First-principles data

r2SCAN predicts that interstitial Mo in amorphous Ti35Al15N50 (relaxed from the largest voids, mean over sites) (remark: not checked against measurements; a learned potential made the glass) has a solution energy referenced to bulk Mo of 1.43 eV. PBE0-D3(BJ) on r2SCAN+rVV10 geometries gives one HF molecule in BPSG (Si28B6P4O75 model, Si:B:P = 14:3:2) (at one cell's lowest site, centred 2.58 Å from the nearest atom of the undisturbed glass, closest contact H to O 1.56 Å) (remark: not checked against measurements; the glass is a bond-switching model; for the intact gas, which may also react with the glass) an energy of solution from the gas phase (negative if energetically favourable) of -0.78 eV. RPBE on r2SCAN geometries predicts that a ruthenium interstitial in molybdenum disilicide (MoSi2) (I4/mmm) (remark: not checked against measurements; may not be converged with the cell's size) has a solution energy of Ru relative to bulk Ru of 5.02 eV. r2SCAN predicts that a tungsten substitutional on tantalum in Ta2AlC (P63/mmc) (remark: not checked against measurements) has a solution energy of W relative to bulk W and bulk Ta of 1.20 eV. r2SCAN+rVV10 predicts that one HF molecule in porous organosilicate glass (SiCOH) with two methyl groups to three Si (modelled as Si27C18O45H54) (at one cell's lowest site, centred 2.67 Å from the nearest atom of the undisturbed glass, closest contact H to O 1.63 Å) (remark: not checked against measurements; the glass is a bond-switching model) has an energy of solution from the gas phase (negative if energetically favourable) of -0.55 eV and a change in zero-point energy on dissolution of 0.07 eV. r2SCAN+rVV10 on r2SCAN geometries predicts that interstitial Pb in amorphous Si3N4 (charge +1, Fermi level at mid-gap, mean over cells' lowest sites) (remark: not checked against measurements; a learned potential made the glass; charge or spin leaves the guest in some cells; the guest binds to a flaw of the glass in some cells) has a solution energy referenced to bulk Pb of 2.35 eV and a dissolution energy with respect to a free Pb atom of -0.75 eV. r2SCAN predicts that interstitial Cu in CoSi2 (Fm-3m) (remark: not checked against measurements; a lower, disordered structure isn't counted; it pushes an atom of Co off its site) has a solution energy of Cu relative to bulk Cu of 0.60 eV. DD-PBE0 on r2SCAN geometries predicts that interstitial In in amorphous Al2O3 (charge +2, Fermi level at mid-gap, mean over cells' lowest sites) (remark: not checked against measurements; a learned potential made the glass) has a dissolution energy with respect to a free In atom of -0.69 eV. r2SCAN predicts that an aluminum substitutional on tantalum in tantalum carbide (TaC) (Fm-3m) (remark: not checked against measurements) has a solution energy of Al relative to bulk Al and bulk Ta of 1.54 eV. optB86b-vdW on r2SCAN geometries gives a nickel substitutional on titanium in titanium trialuminide (TiAl3) (I4/mmm) (rich limits set by the pure elements or spontaneous vacancies, ignoring other compounds) (remark: not checked against measurements) an E_sol(Ni), Ti-rich, μ_Ni = E_bulk(Ni) of 1.22 eV and an E_sol(Ni), Al-rich, μ_Ni = E_bulk(Ni) of -0.39 eV. DD-PBE0 on r2SCAN geometries predicts that an isolated Mo atom dissolved in a-SiOC (9% C, no H) (charge +2, Fermi level at mid-gap, mean over cells' lowest sites) (remark: not checked against measurements; the glass is a bond-switching model) has a dissolution energy with respect to a free Mo atom of -0.93 eV. r2SCAN+rVV10 on r2SCAN geometries gives an extra Ru atom in borophosphosilicate glass with 3 B and 2 P per 14 Si (charge +2, Fermi level at mid-gap, mean over cells' lowest sites) (remark: not checked against measurements; the glass is a bond-switching model) a solution energy referenced to bulk Ru of 5.24 eV and a dissolution energy with respect to a free Ru atom of -1.43 eV. r2SCAN on r2SCAN+rVV10 geometries gives one NH3 molecule in amorphous SiO2 with one OH group to six Si (modelled as Si36O75H6) (at one cell's lowest site, centred 1.99 Å from the nearest atom of the undisturbed glass, closest contact N to H 1.57 Å) (remark: not checked against measurements; the glass is a bond-switching model) an energy of solution from the gas phase (negative if energetically favourable) of -0.51 eV. PBEsol on r2SCAN geometries predicts that interstitial Ru in amorphous Ta50N32O18 (relaxed from the largest voids, mean over sites) (remark: not checked against measurements; a learned potential made the glass; the glass settled further at some sites) has a solution energy referenced to bulk Ru of 0.58 eV. r2SCAN predicts that Na on W's site in WC (P-6m2) (remark: not checked against measurements; may not be converged with the cell's size) has a solution energy of Na relative to bulk Na and bulk W of 6.42 eV. r2SCAN gives the bound H–vacancy pair, with the vacancy on the C site, in tantalum hemicarbide (Ta2C) (P-3m1) (H next to 6 Ta, including the vacancy's formation, H taken from H2 gas, removed C referred to the pure element) (remark: not checked against measurements) a solution energy without ZPE correction of 2.93 eV and a zero-point-corrected energy of solution ΔE_sol of 2.91 eV.